Computed values

| crystal | system | functional | remark | oxygen-17 quadrupolar coupling C_Q [MHz] |
|---|---|---|---|---|
| amorphous InGaZnO₄ cooled from the melt at 270 K/ps | O atom (bonded to 2 In and 2 Zn; 3.45 Å from the defect) at an O vacancy (charge 0; the missing O was bonded to 1 In, 1 Ga and 2 Zn; nearest metals Zn at 1.8 Å, Ga at 1.9 Å, In at 2.0 Å, Zn at 2.5 Å and Zn at 3.7 Å) | HSE06 on r2SCAN geometries | such values missed their lab check; a learned potential made the glass; the sign means little, as η is near 1 | 3.44 |